First-principles data

(CH3)3CNH2* → CH3C(CH2)(CH3)NH2* + H* on ethylbenzene-precovered Mo(110) (1.7 molecules/nm²), 1.75 nm² cell, PhEt: ethylbenzene by rev-vdW-DF2 (remark: this method missed its lab check on clean surfaces' barriers; the layer rearranges into a higher form than its reference, and a lower one may exist; the search may have missed a lower arrangement of the layer; any barrier to entering the layer is left out) -> energy of the transition state relative to the gas-phase reactant -0.26 eV
*H2O2 → *OOH + *H on PF3*-precovered Rh(111), 3.0 PF3* nm⁻², 1.01 nm² cell by RPBE//rev-vdW-DF2 (remark: any barrier to entering the layer is left out; only an estimate, as no saddle converged; further bonds break past the saddle) -> energy of the transition state relative to the gas-phase reactant 0.68 eV
reaction Ru(dmbd)(CO)3* → Ru(CO)3* + dmbd* on Ru(10-15) precovered with 1.2 dmbd per nm², 1.69 nm² cell, dmbd: 2,3-dimethylbutadiene by RPBE//rev-vdW-DF2 -> energy of the transition state relative to the gas-phase reactant -0.39 eV
the reaction CH3CH2I* → CH3CHI* + H* on Ir(111) precovered with 1.9 (EtCp) per nm², 1.61 nm² cell by r2SCAN+rVV10//rev-vdW-DF2 (remark: the same calculation in rev-vdW-DF2 missed its lab check on clean surfaces' barriers; any barrier to entering the layer is left out; a reactant or product has no intact minimum) -> energy of the transition state relative to the gas-phase reactant -0.15 eV